Q: What does PBE give for orthorhombic B₄AlAs₅ [Imm2] (remark: doubtful)?
A: The mh* (harmonic average over directions) is 0.275 m₀.